Calculated properties

At the DFT-r2SCAN level, MgCu2In2 (P-3m1) shows a G-modulus of 46.0 GPa, a Young's modulus of elasticity of 116 GPa, a negative ratio of transverse to axial strain of 0.26, a volumetric mass density of 6.94 g cm⁻³, a bulk modulus −V(∂P/∂V) of 78.0 GPa and an A^U of 0.54.

According to r2SCAN+rVV10, RbNpH2Br8 (P-1) has an E above hull of 43 meV per atom, an E_coh per atom of 2.94 eV atom⁻¹, a volumetric mass density of 4.06 g cm⁻³ and a formation enthalpy with spin-orbit coupling of -1.087 eV atom⁻¹.

According to r2SCAN shifted to the HSE06 gap, LiNpNSe (R-3m) has a calculated offset of the absorption onset above the band gap of 0.22 eV, a direct absorption edge (α = 10 μm⁻¹) of 2.24 eV, an absorption coefficient at 589 nm from direct transitions of 1.1 per μm and a maximum theoretical PV efficiency for a 0.5-micrometer-thick absorber (direct absorption only) of 20.6 %.

According to DFT-r2SCAN, Y3TiNi8 (R3m) (remark: metallic, and in good metals electrons carry most of the heat) has a Pugh's ductility index (B/G) of 2.58, a longitudinal sound velocity vL of 5.27 km/s, a transverse speed of sound of 2.67 km/s, a Debye sound velocity vD of 2.99 km/s, a θD of 366 K and a minimum lattice contribution to the thermal conductivity of 1.0 W/m-K.

At the r2SCAN+U+rVV10 level, K2CrCl4 (potassium tetrachlorochromate(II)) (P4/mmm) shows a nearest-neighbour bond length d(Cr–Cl) of 2.35 Å and a nearest-neighbour bond length d(K–Cl) of 3.21 Å.

At the r2SCAN shifted to the HSE06 gap + SOC level, LiICl6 (C2/m) shows an index of refraction along b at a wavelength of 589 nm of 2.57, a refractive index (589 nm, nearly ⊥ bc plane) of 2.60 and a refractive index at 589 nm at 3° to the c axis of 2.65.

At the DFT-r2SCAN level, DyAsTe (Pnma) shows a bulk modulus B of 71 GPa.

According to r2SCAN+rVV10, C22H30O4S2Si2 (P-1) has a stiffness coefficient c24 of 1.2 GPa, a stiffness coefficient c25 of -2.3 GPa, a stiffness coefficient c26 of -7.6 GPa, a stiffness coefficient c34 of 0.5 GPa, a stiffness coefficient c35 of 1.1 GPa and a stiffness coefficient c36 of -1.2 GPa.